Simulation summary

formula & space group & case & functional & remark & result \\
\hline
PuAl3 & Pm-3m, cubic & neutral Pu vacancy (V_Pu), 32-atom cell & HSE06 & not the ground state & D(E) averaged from about 0.4 eV below to about 0.4 eV above EF 0.397 states/eV per atom; spin polarisation in the vicinity of the Fermi level 14.94 %; total magnetic moment per cell 35.99 Bohr magnetons; largest atomic spin magnetic moment 4.810 Bohr magnetons \\
Pd6CuBi & P4/mmm, tetragonal & neutral Pd antisite on the Bi site (Pd_Bi), 32-atom cell & PBEsol & - & D(E) averaged from about 0.4 eV below to about 0.4 eV above EF 0.983 states/eV per atom \\
BaPdTe & P-6m2, hexagonal & neutral Ba vacancy (V_Ba) (site 2 of 2), 36-atom cell & PBEsol & - & D(E) averaged from about 0.4 eV below to about 0.4 eV above EF 0.194 states/eV per atom \\
VPdNi4 & F-43m, cubic & - & HSE06 & - & D(E) averaged from about 0.4 eV below to about 0.4 eV above EF 0.558 states/eV per atom \\
Fe3Co4Pt3Ni2 & Pm, monoclinic & Au atom occupying a Ni lattice site (Au_Ni) (13-fold site), 1 in 6 & vdW-DF-C09 & - & D(E) averaged from about 0.4 eV below to about 0.4 eV above EF 1.045 states/eV per atom; spin polarisation in the vicinity of the Fermi level -54.94 %; total magnetic moment per cell 52.66 Bohr magnetons; largest atomic spin magnetic moment 2.791 Bohr magnetons \\
Cs2NbClI5 & I4mm & Te substituting for Cl, 1 in 4 & r2SCAN+SOC & - & D(E) averaged from about 0.4 eV below to about 0.4 eV above EF 0.645 states/eV per atom \\
TaNb2MoC2 & P3m1, trigonal & Zr atom occupying a Ta lattice site (Zr_Ta), 1 in 4 & r2SCAN+rVV10 & - & D(E) averaged from about 0.4 eV below to about 0.4 eV above EF 0.370 states/eV per atom \\
NbVCo2 & P4/mmm, tetragonal & Fe atom occupying a Co lattice site (Fe_Co), 1 in 16 & PBEsol & doubtful & D(E) averaged from about 0.4 eV below to about 0.4 eV above EF 1.138 states/eV per atom \\
CuIn & P6_3/mmc, hexagonal & neutral B in an interstitial position (B_i), 24-atom cell & r2SCAN+SOC & doubtful & D(E) averaged from about 0.4 eV below to about 0.4 eV above EF 0.322 states/eV per atom \\
Ti3Pt & Pm-3n, cubic & In atom occupying a Ti lattice site (In_Ti), 1 in 24 & OFR2 & - & D(E) averaged from about 0.4 eV below to about 0.4 eV above EF 1.157 states/eV per atom \\
KOsOBr4 & - & Na atom occupying a K lattice site (Na_K) in a sheet, 1 in 4 & r2SCAN & doubtful & D(E) averaged from about 0.4 eV below to about 0.4 eV above EF 0.543 states/eV per atom \\
La4AsTe7 & P-4m2 & neutral H interstitial, 24-atom cell & r2SCAN-L & - & D(E) averaged from about 0.4 eV below to about 0.4 eV above EF 0.253 states/eV per atom \\